DFT results

Within DFT (r2SCAN), BSi2P in I-42d is found to have a single-crystal elastic constant C13 of 71.14 GPa, a single-crystal elastic constant C33 of 234.4 GPa, a single-crystal elastic constant C44 of 126.8 GPa, a Voigt-Reuss-Hill Poisson ratio ν_VRH of 0.170, an estimated Vickers hardness (empirical correlation) of 16.11 GPa and a v_L (polycrystal) of 10.01 km s⁻¹. TiV2Ru in F-43m, cubic was studied in AM05 (remark: without LO-TO splitting), where its highest optical phonon frequency at Γ equals 297 cm⁻¹. Within DFT (r2SCAN), PbGe3Si in Imm2, orthorhombic (+1.5% uniaxial strain parallel to [010]) is found to have a mean density of states in a window of roughly ±0.2 eV centred on E_F of 0.063 states/eV per atom, an E(ε) − E(0) of 1.552 meV atom⁻¹ and a stress along the uniaxial loading direction (positive for tension) of 1.295 GPa. Mg3CuAl3Si2 in P-62m, hexagonal was studied in DFT (r2SCAN), where its V/N equals 17 Å3/atom.